Simulation summary

HSE06 run on CaGa3Ru2 (1 1 0) surface in Cmcm, No. 63, 12.1 Å film (remark: doubtful: it includes the strain energy of another functional's geometry) finished: surface energy = 1.43 J/m²
r2SCAN run on Ni2Ru5 (0001) surface in R-3m, No. 166, 14.8 Å film finished: surface energy = 2.78 J/m²
PBEsol run on GaGeMg2 (0 1 0) surface in P2_1/m, No. 11, 4.0 Å film finished: surface energy = 0.73 J/m²
r2SCAN run on Ni3Ga2Al in P-3m1, (11-20) surface, 8.1 Å film finished: surface energy = 1.40 J/m²
r2SCAN run on Rb2TeBr6 in I4/m, (101) surface, 6.2 Å film finished: surface energy = 0.07 J/m²
r2SCAN run on MoPd2 in R-3m, (0001) surface, 13.4 Å film finished: surface energy = 1.19 J/m²
PET-OMAD-S (machine-learned potential) run on Ga2MoTa2 (1 0 0) surface in P4/mbm, No. 127, 6.7 Å film finished: surface energy = 2.58 J/m²
PBEsol run on SZr2 (11-20) surface in P-3m1, No. 164, 10.6 Å film finished: surface energy = 1.82 J/m²
r2SCAN run on CoFe2 (1 1 0) surface in I4/mmm, No. 139, 4.0 Å film finished: surface energy = 2.66 J/m²
HSE06 run on SrHfPt in P4/nmm, (100) surface, 11.7 Å film (remark: doubtful: it includes the strain energy of another functional's geometry) finished: surface energy = 1.15 J/m²
SOGGA run on Cu4Pt (0 0 1) surface in I4/m, No. 87, 3.7 Å film finished: surface energy = 2.01 J/m²
r2SCAN run on Ni4InSn6 in I-42m, (001) surface, 9.4 Å film finished: surface energy = 0.52 J/m²
HSE06 run on NbW2Ge2Si4 in I4mm, (110) surface, 4.6 Å film (remark: doubtful: it includes the strain energy of another functional's geometry) finished: surface energy = 2.17 J/m²
HSE12 run on Li3AlGa2O6 in Cm, (010) surface, 9.2 Å film (remark: doubtful: it includes the strain energy of another functional's geometry) finished: surface energy = 0.79 J/m²
WC run on Ca4Ga2N (1 0 1) surface in I4_1/amd, No. 141, 9.3 Å film (remark: doubtful: it includes the strain energy of another functional's geometry) finished: surface energy = 0.87 J/m²
PBEsol run on AgAl6CuNi2 (11-20) surface in P3m1, No. 156, 6.2 Å film finished: surface energy = 1.43 J/m²
LDA run on AgAlCd2O4 (1 0 0) surface in I-42m, No. 121, 5.1 Å film (remark: doubtful: it includes the strain energy of another functional's geometry) finished: surface energy = 1.43 J/m²
r2SCAN run on CuRh8 (1 0 0) surface in I4/mmm, No. 139, 8.0 Å film finished: surface energy = 2.50 J/m²
SevenNet-l3i5 (machine-learned potential) run on NiSi2Y2 (0 1 0) surface in C2/m, No. 12, 8.3 Å film finished: surface energy = 1.34 J/m²
PBEsol run on AuCu2In4 (1 0 0) surface in C2/m, No. 12, 10.7 Å film finished: surface energy = 1.00 J/m²
r2SCAN run on Ta5W (0 1 0) surface in Cmmm, No. 65, 20.8 Å film finished: surface energy = 2.62 J/m²
vdW-DF-cx run on S2TeZn3 (10-10) surface in P6_3mc, No. 186, 10.3 Å film (remark: doubtful: it includes the strain energy of another functional's geometry) finished: surface energy = 0.76 J/m²
r2SCAN run on AlCuNi (1 1 0) surface in I4mm, No. 107, 6.2 Å film finished: surface energy = 1.61 J/m²
HSE06 run on Ni2Zr5 (0 0 1) surface in C2/c, No. 15, 9.3 Å film (remark: doubtful: it includes the strain energy of another functional's geometry) finished: surface energy = 1.72 J/m²